Compound, Symmetry, Case, Method, Remark, Electron affinity [eV], experiment
As₂Se₃, No. 12, "freestanding sheet, 2 layers thick", r²SCAN+rVV10, -, 4.42, -
Bi₃SbTe₆, -, freestanding sheet, optB86b-vdW, -, 4.64, -
AlGaO₃, No. 148, "(0001)-oriented surface, thickness t = 17.9 Å", DFT (PBE), -, 3.01, -
BiSbSeTe₂, -, "neutral antisite Sb on the Bi sublattice (next to 3 Se and 3 Te) in a sheet, supercell of 20 atoms", HSE06@PBE, doubtful, 4.69, -
Al₄GaSb₅, No. 44, "(100)-oriented surface, thickness t = 8.7 Å", DFT (PBEsol), -, 4.19, -
ferroelectric orthorhombic HfO₂, -, "(100)-oriented surface, thickness t = 7.9 Å", HSE03, -, 2.73, HfO2 (phase not stated): electron affinity = 2.7 eV
Sn2GeSi, R3m, "(11-20) surface, 6.5 Å film, hydrogen-capped", DFT (PBE), -, 3.63, -
InGa2AsSb2, P3m1, "(11-20) surface, 4.4 Å film", DFT (PBE), -, 3.82, -
Ge₂SeTe, No. 11, "freestanding sheet, 1 monolayer", DFT-LDA, -, 3.82, -
MoSnHfS₆, -, freestanding sheet, AM05, -, 5.39, -
1T-HfS₂, -, "freestanding sheet, 3 layers thick", DFT-LDA, -, 5.51, -
ullmannite-type PdSbS, No. 198, "(001)-oriented surface, thickness t = 12.5 Å", r²SCAN+rVV10, -, 4.94, -